{"compound": "BaFeSi3(100) surface", "space_group": "#107", "system": "10.6 Å thick film", "method": "HSE", "remark": "doubtful: it includes the strain energy of another functional's geometry", "surface formation energy [J m-2]": -0.32}
{"compound": "CsBiNb2O7", "space_group": "Pmc21", "method": "HSE", "theoretical maximum bandgap in the neighbourhood of the Fermi energy [eV]": 3.963, "theoretical E_LUMO − E_HOMO [eV]": 3.963}
{"compound": "cubic double perovskite Sr2AlNbO6", "system": "Cd on the Nb site (Cd(Nb)), 1 out of 4", "method": "SevenNet-0 (machine-learned potential)", "ΔE_sub [eV]": 10.38}
{"compound": "In3Se2(10-11) surface", "space_group": "#166", "system": "3.5 Å thick film", "method": "GGA-PBEsol", "remark": "doubtful", "WF [eV]": 4.17}
{"compound": "Bi3Sb3Se2Te7", "space_group": "#8", "method": "HSE06+D3(BJ)", "theoretical maximum bandgap in the neighbourhood of the Fermi energy [eV]": 0.534, "theoretical E_LUMO − E_HOMO [eV]": 0.534}
{"compound": "Pt7Sn3(100) surface", "space_group": "#12", "system": "22.8 Å thick film", "method": "r²SCAN", "electronic DOS in a window of about ±0.2 eV centered on the Fermi energy [states/eV per atom]": 0.278}
{"compound": "K3NaZn2Sn2", "space_group": "Pm", "system": "neutral K vacancy (site 3 of 3), 32-atom cell", "method": "vdW-DF2", "remark": "doubtful: the moment doesn't fit the electron count, so bands are partly filled on this k-mesh", "theoretical maximum bandgap in the neighbourhood of the Fermi energy [eV]": 0.236, "theoretical E_LUMO − E_HOMO [eV]": 0.000}
{"compound": "K2Cd2STe2", "space_group": "#12", "method": "r²SCAN", "K0 [GPa]": 20}
{"compound": "Eu2IrPt3", "space_group": "R-3m", "method": "GGA-PBEsol", "net magnetic moment μ [μB per atom]": 2.28}
{"compound": "Zr4P3S", "space_group": "R-3m", "system": "neutral P-on-S antisite, 32-atom cell", "method": "r2SCAN+SOC", "electronic DOS in a window of about ±0.4 eV centered on the Fermi energy [states/eV per atom]": 0.426}
{"compound": "La2Ni2GeSi(11-20) surface", "space_group": "#187", "system": "4.1 Å thick film", "method": "HISS", "theoretical band gap [eV]": 0.00}
{"compound": "Ca2BiF(001) surface", "space_group": "#14", "system": "3.4 Å thick film", "method": "HISS", "ionization energy [eV]": 4.00}
{"compound": "Mg2Zn3SSe4", "space_group": "#160", "method": "HSE", "theoretical maximum bandgap in the neighbourhood of the Fermi energy [eV]": 2.694, "theoretical E_LUMO − E_HOMO [eV]": 2.694}
{"compound": "Ag2AsOF5", "space_group": "Imm2", "system": "Se substituting for O, 1 in 4", "method": "HSE", "cell length a [Å]": 6.338, "b-axis length [Å]": 8.089, "length of lattice vector c [Å]": 6.752, "average distance from the dopant site to its nearest neighbor [Å]": 2.326, "atomic volume change ΔΩ/Ω0 [%]": 6.543}
{"compound": "AgCu3Ni2Sn2", "space_group": "R-3m", "system": "(11-20) surface, 8.6 Å film", "method": "HSE", "WF [eV]": 4.48}
{"compound": "Mg2Cd2HgTe5", "space_group": "#8", "system": "P on the Te site (P(Te)) (next to 2 Hg and 2 Mg), 1 out of 15", "method": "LDA", "remark": "doubtful: it includes the strain energy of another functional's geometry", "ΔE_sub [eV]": 1.23}